Calculations on a (0001) slab of Ni3Ti-type HfPd$_3$ (thickness t = 16.3 Å) with r2SCAN yield a work function of 4.9 eV.
With PBEsol, we obtain for a (110) slab of rock-salt CdS (thickness t = 13.3 Å) a work function of 5.0 eV. In the lab, CdS (wurtzite, P63mc) shows a work function of 4.4 eV (n-type).
With PBE+D3(BJ), we obtain for a 2D form of tetragonal CuSnO$_2$ [No. 99] (thickness of 3 layers) (remark: doubtful: the k-mesh, or the interpolation on it, may be too coarse) a work function of 5.0 eV.
With PBE, we obtain for a (110) slab of cubic AgPb [No. 221] (thickness t = 10.4 Å) a work function of 4.0 eV.
With LDA, we obtain for a 2D form of monoclinic NbWS$_4$ [No. 6] (1-layer) a work function of 6.2 eV.
With PBE, we obtain for a (100) slab of tetragonal HfVNiSi$_2$ [No. 119] (thickness t = 5.6 Å) a work function of 4.2 eV.
With revPBE, we obtain for a (110) slab of orthorhombic PtPdSi$_2$ [No. 26] (thickness t = 9.2 Å) a work function of 4.8 eV.
Calculations on the point defect Te$_\text{Br}$ in a sheet of Ge$_2$PBr (25% Te substitution) with r2SCAN yield a work function of 5.3 eV.
Calculations on a 2D form of monoclinic NbWS$_2$Se$_2$ [No. 6] (thickness of 2 layers) with LDA yield a work function of 5.8 eV.
With LDA, we obtain for a 2D form of tetragonal FeS [No. 129] (1-layer) a work function of 5.1 eV.
With LDA, we obtain for a (100) slab of tetragonal ZrGa$_3$ [No. 139] (thickness t = 7.8 Å) a work function of 4.2 eV.
Calculations on the (100) surface of IrO2 [P42/mnm] (4.5 Å film) with PBEsol yield a work function of 6.1 eV.